DFT results

tetragonal LaRhPdSbAs in No. 129 by r²SCAN => arsenic 4s density of states at the Fermi energy per eV per arsenic atom 0.026, arsenic 4p density of states at the Fermi energy per eV per arsenic atom 0.40
monoclinic GeSi2S6 in No. 15 by r²SCAN => mean atoms-in-molecules (AIM) charge on Ge 1.43 e, mean atoms-in-molecules (AIM) charge on Si 2.67 e, mean atoms-in-molecules (AIM) charge on S -1.13 e
C10H10O3 in P-1 by HSE06 => calculated E_gap 3.05 eV
orthorhombic EuY2Se4 in No. 62 by HSE06 => calculated E_gap 1.74 eV
Tl2PbPu3O12 in P-1 by r2SCAN+U => net spin magnetisation including spin-orbit coupling 1.87 μB per formula unit
1T-Nb2CS2 by r2SCAN+rVV10 => ρλ figure of merit along the worst transport axis 183 ×10⁻¹⁶ Ω m²
orthorhombic Na2TeCl5 in No. 63 by r2SCAN+rVV10 => R at λ = 450 nm 28 %, R at λ = 550 nm 38 %, R at λ = 633 nm 39 %, R at λ = 650 nm 39 %
orthorhombic Nd2Co2Al in No. 71 by r²SCAN => ρλ figure of merit along the worst transport axis 29.3 ×10⁻¹⁶ Ω m², current spin polarisation P 35 %
CaMg2Pd2 in I4/mmm by r²SCAN => R at λ = 450 nm 56 %, R at λ = 550 nm 66 %, R at λ = 633 nm 74 %, R at λ = 650 nm 75 %
trigonal Y2Pd6Ge in No. 164 by r²SCAN => mean atoms-in-molecules (AIM) charge on Y 1.81 e, mean atoms-in-molecules (AIM) charge on Pd -0.66 e, mean atoms-in-molecules (AIM) charge on Ge 0.31 e
monoclinic BaCuNpS4 in No. 11 by r²SCAN => NN Cu–S separation 2.25 Å, NN Np–S separation 2.70 Å, NN Ba–S separation 3.10 Å
Ce3PrNd2N6 in C2/m by HSE06 (remark: 4f moments left out) => maximum absolute site-projected moment within Ce spheres 0.77 μB
monoclinic CaSbO2Br in No. 11 by r²SCAN => electron DOS effective mass 3.0 m₀, conduction-band effective DOS at 300 K 1.3e+20 cm⁻³, splitting between the lowest and second-lowest conduction bands 0.34 eV, effective mass of a hole (m*_h) 1.1 m₀, density-of-states mass m_d* for holes 1.7 m₀, effective DOS N_v (T = 300 K) 5.6e+19 cm⁻³
tetragonal ordered Mg0.5Cd0.25Zn0.25Se in No. 121 by r2SCAN+rVV10 => m* of holes parallel to the (001) plane 0.95 m₀, hole mass parallel to the c-axis 1.0 m₀
KCoRhSe3 in P21/m by r²SCAN => electron effective mass at 3° from [101] 1.4 m₀, effective electron mass in the b direction 8.8 m₀, electron effective mass at 4° from [10−1] 17 m₀
CH6Br3MnP in P1 by r2SCAN+rVV10 => mean atomic volume 16.2 A^3/atom